At the HSE06 on r2SCAN+rVV10 geometries level, AlN (wurtzite), In content 33.3% of cation sites ((0001) film at -3% biaxial strain, one quasi-random Al32In16N48 cell, lowest unconstrained path found for polarization reversal in 48 formula units) shows a calculated Eg (at the transition state) of 2.8 eV.